Experiment gives InS (Pnnm) a formation enthalpy of -138.1 kJ/mol, or -0.7157 eV/atom (298.15 K). Within r2SCAN+rVV10, orthorhombic InS is found to have an energy of formation of -0.71 eV/atom.

Within DFT-r2SCAN, MgAlBO4 (Pnma) is found to have an energy of formation of -3.03 eV/atom.

The (001) face of Sr$_{3}$Ir$_{8}$Ge$_{7}$Si (Amm2) was studied in BEEF-vdW, on RPBE's structures, where its adsorption energy of H by BEEF-vdW equals 0.32 eV, its adsorption energy of CO by BEEF-vdW equals -0.08 eV and its adsorption energy of H less that of CO by BEEF-vdW equals 0.40 eV.

The (0001) surface of Rb4Mo14N21 (P-6) was studied in DFT-PBEsol, where its surface energy equals 0.52 J/m2.

MnFe$_{3}$Pt$_{5}$ (Cm) was studied in DFT-r2SCAN, where its net moment equals 1.67 μB/atom.

The (101) face of AgCd$_{2}$BS$_{4}$ (I$\bar{4}$2m) was studied in DFT-r2SCAN, where its surface energy equals 0.52 J/m2.

Within HSEsol, Mg$_{6}$Cd$_{2}$InSe$_{9}$ (P1) is found to have a computed band gap of 0.97 eV.

Within DFT-r2SCAN, TiTa2Tl (P4/nmm) is found to have a net moment of 0.00 μB/atom.

Rb$_{2}$CaHgF$_{6}$ (P$\bar{3}$m1) was studied in DFT-HSE06, where its computed band gap equals 5.21 eV.

Within r2SCANh, In$_{31}$MoO$_{32}$ (P4mm) is found to have a volume of 18.0 Å³/atom.

Within r2SCAN+rVV10, CsSi$_{17}$P$_{3}$ (Pmmn) is found to have a net moment of 0.00 μB/atom.

The (0001) face of KTh$_{2}$Ga$_{2}$Ge$_{2}$N$_{2}$ (R$\bar{3}$m) was studied in r2SCAN+rVV10, where its work function equals 1.99 eV.

ZnBeO$_{2}$ (Pna2$_{1}$) was studied in DFT-HSE06, where its computed band gap equals 4.78 eV.

The (311) surface of ZrSn2 (Fddd) was studied in PET-MAD, where its adsorption energy of whole H2 by a learned potential, which relaxed the structures equals -0.41 eV.

The (10$\bar{1}$4) face of NiAg$_{4}$Sn$_{4}$ (P$\bar{6}$m2) (treated as non-magnetic) was studied in DFT-r2SCAN, where its surface energy equals 0.78 J/m2.

CsTh5Rh16Ge10As4 (P4/mmm) was studied in DFT-r2SCAN, where its energy of formation equals -0.81 eV/atom.